DFT results

Task: estimate the DFT-r2SCAN result for a C–Mg defect pair (CO–MgHf) in monoclinic HfO2 (P21/c, #14) (defect charge +2, O site with CN = 3, host d(O–Hf) = 2.04–2.14 Å).
Answer: q_Bader(Hf) for one atom 3.0 Å from the defect center 2.58 e, q_Bader(O) for one atom 3.1 Å from the defect center -1.31 e, q_Bader(O) for one atom 3.2 Å from the defect center -1.30 e, q_Bader(Hf) for one atom 3.3 Å from the defect center 2.61 e, q_Bader(O) for one atom 3.3 Å from the defect center -1.38 e and q_Bader(Hf) for one atom 3.4 Å from the defect center 2.67 e